Task: estimate the PET-OMat-S (machine-learned potential) result for AsBiGaP (space group No. 156).
Answer: stiffness matrix element C11 85.99 GPa, stiffness matrix element C12 25.48 GPa, stiffness matrix element C13 13.57 GPa, stiffness matrix element C33 34.75 GPa and stiffness matrix element C44 -7.86 GPa

Q: What does PET-OMat-S (machine-learned potential) give for ordered Mg₀.₅Zn₀.₅Ni (space group No. 225) (using the MgNi₂Sn cell parameters)?
A: The stiffness matrix element C11 is 53.50 GPa, the stiffness matrix element C12 is 57.91 GPa and the stiffness matrix element C44 is 47.91 GPa.

Q: What does PET-MAD-S 1.6 (machine-learned potential) give for As₂IS₄Sc (space group No. 123)?
A: The stiffness matrix element C11 is 81.51 GPa, the stiffness matrix element C12 is 53.47 GPa, the stiffness matrix element C13 is 32.83 GPa, the stiffness matrix element C33 is 70.35 GPa and the stiffness matrix element C44 is -18.03 GPa.

Task: estimate the SevenNet-l3i5 (machine-learned potential) result for W2Ni (space group Fm-3m).
Answer: stiffness matrix element C11 203.2 GPa, stiffness matrix element C12 240.5 GPa and stiffness matrix element C44 11.95 GPa

Task: estimate the MACE-MPA-0 (machine-learned potential) result for ordered Pd₂Si₀.₅Ge₀.₅ (space group No. 187).
Answer: stiffness matrix element C11 176.8 GPa, stiffness matrix element C12 239.3 GPa, stiffness matrix element C13 120.6 GPa, stiffness matrix element C33 183.1 GPa and stiffness matrix element C44 30.60 GPa

Task: estimate the PBE+D3(BJ) result for Al₂BGaN₄ (space group No. 187) (remark: doubtful: the cell is unstable against strain in DFT).
Answer: stiffness matrix element C11 317.4 GPa, stiffness matrix element C12 368.5 GPa, stiffness matrix element C13 17.82 GPa, stiffness matrix element C33 29.95 GPa and stiffness matrix element C44 15.44 GPa

Task: estimate the MACE-MPA-0 (machine-learned potential) result for ClNNi₂ (space group No. 115).
Answer: stiffness matrix element C11 93.01 GPa, stiffness matrix element C12 56.77 GPa, stiffness matrix element C13 54.24 GPa, stiffness matrix element C33 113.7 GPa and stiffness matrix element C44 -11.58 GPa

Q: What does r2SCAN+rVV10 give for CuO₆Pb₂Te (space group No. 87) (remark: doubtful: the cell is unstable against strain in DFT)?
A: The stiffness matrix element C11 is 260.3 GPa, the stiffness matrix element C12 is 104.2 GPa, the stiffness matrix element C13 is 105.2 GPa, the stiffness matrix element C33 is 143.3 GPa and the stiffness matrix element C44 is -13.27 GPa.

Task: estimate the PET-MAD-S 1.6 (machine-learned potential) result for AuCs₂F₆Pd (space group No. 225).
Answer: stiffness matrix element C11 -278.1 GPa, stiffness matrix element C12 227.6 GPa and stiffness matrix element C44 15.82 GPa

Q: What does MACE-MPA-0 (machine-learned potential) give for MoN₂Ru (space group No. 123)?
A: The stiffness matrix element C11 is 167.4 GPa, the stiffness matrix element C12 is 306.2 GPa, the stiffness matrix element C13 is 201.8 GPa, the stiffness matrix element C33 is 507.7 GPa and the stiffness matrix element C44 is -23.63 GPa.

Task: estimate the PBEsol result for LuScO3 (space group P3m1) (remark: doubtful: the cell is unstable against strain in DFT).
Answer: stiffness matrix element C11 277.9 GPa, stiffness matrix element C12 167.6 GPa, stiffness matrix element C13 117.0 GPa, stiffness matrix element C33 199.6 GPa and stiffness matrix element C44 89.94 GPa

Q: What does LDA give for OSn (space group No. 216) (remark: doubtful: the cell is unstable against strain in DFT)?
A: The stiffness matrix element C11 is 68.92 GPa, the stiffness matrix element C12 is 71.63 GPa and the stiffness matrix element C44 is -42.28 GPa.